First-principles data

an extra Ga atom in densified amorphous SiO2 (charge +3, Fermi level at mid-gap, mean over cells' lowest sites) was studied in DD-PBE0 on r2SCAN geometries (remark: not checked against measurements; the glass is a bond-switching model), where its solution energy relative to an isolated Ga atom equals 1.30 eV.

The Mo_{In}–V_{In} pair in bixbyite indium(III) oxide (Ia-3, cubic) (on the In site with 6 O neighbours at a mean 2.18 Å and the In site with 6 O neighbours at a mean 2.19 Å, net spin 1 μB at charge +1 and 0 μB at charge 0) was studied in r2SCAN meta-GGA (remark: one charge is never the lowest (negative U); the host also self-traps holes; such barriers missed their lab check, and real ones can be far lower), where its classical hole capture barrier at charge 0 from the configuration coordinate diagram equals 0.01 eV and its Marcus hole-capture barrier, q = 0 equals 0.03 eV.

A surface O atom (bonded to 3 Hf, and to Hf of the adsorbate; 2.7 Å below the adsorbate-free surface's top heavy atom) beside the adsorbed product of the step O-Hf(NEtMe)3* + H2O → O-Hf(NEtMe)2(OH)* + HNEtMe (earlier: Hf(NEtMe)4 binds at O-H and loses NEtMe as HNEtMe) on am-HfO2 with a surface OH concentration of 6.7 per nm² (coverage 0.84 per nm²) was studied in HSE06 ΔSCF on r2SCAN+rVV10 geometries (remark: its lab check passed, but had no case like this; one small patch, and a learned potential made the glass; the product may have lower forms), where its O 1s binding energy (referenced to the vacuum level of the adsorbate-free surface, calibrated to one measured line) equals 534.96 eV and its O 1s chemical shift referenced to the substrate's own O 1s line equals 0.61 eV.

Co_{Ga} in β-gallium(III) oxide (on the Ga site with 6 O neighbours at a mean 2.00 Å, net spin 0 μB at charge 0 and 1 μB at charge -1, in a metastable form at charge -1) was studied in DD-r2SCAN (remark: the spin is unsure; a lower electronic state was found; such values missed their lab check), where its Franck–Condon shift d_FC in charge state 0, from the geometry of charge state -1 equals 1.51 eV, its Huang-Rhys parameter for charge state 0, from the relaxed geometry of charge state -1 equals 26, its 1D effective phonon energy ħΩ, charge 0, 0/-1 CCD equals 54 meV, its Franck–Condon shift d_FC in charge state -1, from the geometry of charge state 0 equals 1.50 eV, its Huang-Rhys parameter for charge state -1, from the relaxed geometry of charge state 0 equals 30 and its 1D effective phonon energy ħΩ, charge -1, 0/-1 CCD equals 46 meV.

An O atom (of a hydroxyl; neighbours In at 2.09 Å (which has 5 O), In at 2.28 Å (6 O), In at 2.41 Å (6 O); H at 0.972 Å; 0.97 Å from the defect) at interstitial H (charge +1; as a hydroxyl; nearest metals In at 2.5 Å, In at 2.5 Å, In at 2.8 Å, In at 3.0 Å and In at 3.3 Å) in non-crystalline In–Ga–Zn oxide with [In]:[Ga]:[Zn] = 4:1:1 was studied in r2SCAN ΔSCF (remark: a learned potential made the glass; without the cell's charged background, about 0.2 eV higher per unit of positive charge), where its O 1s core-level shift (CLS) from the mean O binding energy in the pristine film equals 1.67 eV.

An O atom (bonded to 1 In and 2 Ga; 3.65 Å from the defect) at an O vacancy holding one H (charge -1; as H on metal; the missing O was bonded to 3 Ga; nearest metals Ga at 2.0 Å, Ga at 2.2 Å, Ga at 2.2 Å, Ga at 3.4 Å and In at 3.5 Å) in amorphous In-Ga oxide (In:Ga = 1:5) was studied in HSE06 on r2SCAN geometries (remark: such values missed their lab check; a learned potential made the glass; it may ionize in a larger cell; metals trap two of the electrons, and in HSE06 such forms are almost never as stable as charge +1), where its C_Q(¹⁷O) equals 5.81 MHz.

A Zn atom (neighbours O at 1.84, 1.89 and 1.98 Å; nearest metal In at 3.09 Å; 2.76 Å from the defect) at an O vacancy (charge +2; the missing O was bonded to 2 In and 1 Zn; nearest metals In at 2.3 Å, Zn at 2.6 Å, Zn at 2.8 Å, In at 2.9 Å and Zn at 3.2 Å) in non-crystalline In–Ga–Zn oxide with [In]:[Ga]:[Zn] = 2:1:2 was studied in LAK ΔSCF on r2SCAN geometries (remark: not checked against measurements; a learned potential made the glass; without the cell's charged background, about 0.2 eV higher per unit of positive charge), where its Zn 2p core-level shift (CLS) from the mean Zn binding energy in the pristine film equals 0.89 eV.

Within DD-r2SCAN, C_{i} in m-zirconium dioxide (net spin 0 μB at charge +2 and 1 μB at charge +1) (remark: one charge is never the lowest (negative U)) is found to have a mass-weighted displacement ΔQ between charge states +2 and +1 of 2.20 amu^½ Å and a maximum displacement of any atom between the q = +2 and q = +1 geometries of 0.17 Å.

lone gallium atom on a free-standing one-layer InSe membrane with one missing Se atom in the top face was studied in rev-vdW-DF2 on r2SCAN+rVV10 geometries (remark: not checked against measurements; a lower state that displaces an atom of the sheet isn't counted), where its activation energy for penetration of the sheet from its lowest-energy site equals 1.34 eV.

An ordered monolayer of the thiol C11H24OS (R-SH → RS* + ½ H2, R = 11-hydroxyundecyl) on bare Pt(111) (4.28 molecules per nm², 2 per cell) was studied in optB88-vdW on rev-vdW-DF2 geometries (remark: not checked against measurements; noisy by about 0.05 eV), where its work function of the surface without the monolayer equals 6.00 eV.

The reaction Si2Cl6(g) → Si2Cl5* + Cl* (dissociative adsorption) at two bonded surface atoms (bare Ge and bare Ge) on otherwise H-saturated Ge(110) (1.36 nm² cell) was studied in HSE06-D3(BJ)//r2SCAN+rVV10 with a ωB97M-V cluster correction (remark: r2SCAN+rVV10 missed its lab check on barriers), where its activation energy from the adsorbed state equals 0.58 eV, its relative energy of the transition state (zero = separated reactants) equals -0.03 eV, its barrier for the reverse reaction equals 1.63 eV and its E_a,overall (largest energy increase from any state to a later one) equals 0.58 eV.

Within r2SCAN+rVV10, the reaction Ge-Se + H2O → Ge-OH + H-Se of one molecule with one Ge-Se bond in amorphous GeSe (at one 2.47 Å bond picked as typical, with the attacked Ge bonded to 2 Se and 2 Ge, and the leaving Se to 3 Ge at angles of 111° and 116° to the bond, with the molecule beside it, before it reacts) (remark: a learned potential made the glass) is found to have a Ge–Se distance for the scissile bond (attacked to departing atom) of 2.47 Å, a separation between the Ge under attack and the incoming molecule's O of 2.83 Å, an internuclear distance r from the transferred H to the O of the attacking molecule of 0.98 Å and an interatomic distance between the departing Se and the migrating H of 3.31 Å.

Si2H6(a) → SiH3SiH2(a) + H(a) on Si-terminated t-MoSi2(112) predosed to a coverage of 8.1 Cl atoms/nm² (1.24 nm² cell) was studied in optB88-vdW//rev-vdW-DF2 (remark: the same calculation in rev-vdW-DF2 missed its lab check on clean surfaces' barriers; the surface itself rearranges; the layer has a lower arrangement that the search missed; the saddle has no imaginary mode on a rigid slab; the layer rearranges into a higher form than its reference, and a lower one may exist; may include a further rebuilding of the surface), where its activation energy (E_a) relative to the adsorbed reactant state equals 0.93 eV.

F_O in amorphous In-Zn oxide (In:Zn = 1:1) (at an O site originally bonded to Zn at 1.96 Å, In at 2.09 Å, In at 2.14 Å, Zn at 2.22 Å) was studied in HSE06 (relaxed in HSE06) (remark: a learned potential made the glass; not checked against measurements; one site in one model), where its Fermi level, counted upwards from the conduction band minimum, at which the ion takes two electrons and parts into a neutral O vacancy and a distant ion (charge +1) equals 0.66 eV.

the reaction of adsorbed H2 with adsorbed I to give adsorbed HI and adsorbed H on the (0001) surface of Ti5Si3 terminated by both Si and Ti was studied in RPBE//rev-vdW-DF2 (remark: not checked against measurements; the program warned about an electronic state), where its reaction energy for separately adsorbed reactants and products equals 1.14 eV.

Within ωB97M-V//PBE0-D3(BJ), the gas-phase reaction Cu(nacnac)(CNMe) → Cu(nacnac) + CNMe (CNMe: methyl isocyanide, nacnac: N,N'-dimethyl-2,4-pentanediiminato) (remark: this method missed its lab check) is found to have a Gibbs energy change on reaction at 700 K and 1 bar of 26 kJ/mol.

A C atom (in C10H14CuO4; bonded to H, 2 C and Cu) of the adsorbed product of the step Cu(acac)2 → Cu(acac)* + acac* on bare Cu(111) (coverage 1.14 per nm²) was studied in r2SCAN ΔSCF on r2SCAN+rVV10 geometries (remark: its lab check passed, but had no case like this; the product may have lower forms), where its C 1s binding energy (referenced to the Fermi level, calibrated to one measured line) equals 284.15 eV.

a single Mg adatom at a B step (with a triangular microfacet) of Ti(0001) was studied in transition-state theory on PBEsol (remark: the same calculation in r2SCAN+rVV10 missed its lab check on barriers; only a scale, as the barrier is under 3 kT), where its rate constant k(25 °C) per path for hops along the step's lower edge equals 3.6e+11 s⁻¹, its rate constant k(100 °C) per path for hops along the step's lower edge equals 5.4e+11 s⁻¹, its rate constant k(250 °C) per path for hops along the step's lower edge equals 8.6e+11 s⁻¹ and its rate constant k(400 °C) per path for hops along the step's lower edge equals 1.1e+12 s⁻¹.

Within DFT (PBEsol), the band of the antisymmetric N-H stretch of hydrogen-bonded NH2 bonded to Hf and Si (mixed with the N-H stretch of weakly hydrogen-bonded NH2 bonded to Hf and Si; one mode per cell) at the reacting site after the step N-H* + HfI4 → N-HfI3* + HI on β-Si3N4(0001) with 6.0 NH2 and 6.0 NH per nm² (1.5 nm² cell) (remark: not checked against measurements; the product may have lower forms) is found to have a per-cell infrared absorption intensity for light polarized normal to the surface of 28 km/mol.

Within G0W0@ωB97X-D3(BJ)//ωB97X-D3(BJ), gaseous SiMe3(OiPr) (name: isopropoxytrimethylsilane) is found to have a binding energy of occupied level 13, counted from the highest, with levels of like energy grouped of 19.4 eV.

Within RPBE//r2SCAN+rVV10, the reaction Y-O-H* + AlMe3 → Y-O-AlMe2* + CH4 (next cycle's ligand exchange; following O-H* + YCp3 → O-Y(C5H5)2* + CpH and then O-Y(C5H5)2* + H2O → O-Y(C5H5)(OH)* + CpH and then O-Y(C5H5)(OH)* + H2O → O-Y(OH)2* + CpH; the grafted Y is bonded to three O and one OH of the surface) on α-cristobalite SiO2(101) with 4.9 single silanols per nm² (1.63 nm² cell) (remark: not checked against measurements; a surface group had already gained or lost an atom, unlike in the equation; the starting fragment isn't quite the equation's) is found to have a pre-reaction adsorption energy (negative = energetically favorable) of -1.03 eV, a final-state energy with the by-product desorbed, referenced to the isolated reactants of -1.92 eV, a reaction energy ΔE_r before product desorption, referenced to the separated reactants of -1.88 eV and a desorption energy E_des of the gaseous product of -0.04 eV.

Beryllium impurity atoms dissolved in gold (Au) (Fm-3m, cubic) was studied in optB86b-vdW on r2SCAN geometries (remark: the same calculation in r2SCAN missed its lab check on differences between solutes), where its equilibrium vacancy-mechanism diffusion activation energy Q, measured from its lowest-energy site equals 0.63 eV.

An O atom (bonded to 1 Ga and 2 Zn; 2.35 Å from the defect) at interstitial H (charge -1; as a hydroxyl; nearest metals Zn at 2.3 Å, Zn at 2.4 Å, Zn at 2.4 Å, Zn at 2.7 Å and Ga at 2.9 Å) in amorphous gallium-zinc oxide (1:2 Ga:Zn) was studied in r2SCAN meta-GGA (remark: not checked against measurements; a learned potential made the glass; it may ionize in a larger cell; metals trap two of the electrons, and in HSE06 such forms are almost never as stable as charge +1; includes a lasting rearrangement of the glass; without the cell's charged background, about 0.2 eV higher per unit of positive charge; with the core hole its sign may differ), where its initial-state chemical shift of the O 1s binding energy from its mean in the defect-free film equals -0.18 eV and its initial-state chemical shift of the O 1s XPS binding energy from the same atom's defect-free value equals 0.23 eV.

Mg_{Al} in AlInP2 (P-4m2, tetragonal) was studied in HSE06 hybrid DFT (remark: may be too deep; not checked against measurements), where its charge-state transition level (0/−) referenced to the VBM equals 0.16 eV and its charge-state transition level (0/−) under the CBM equals 2.10 eV.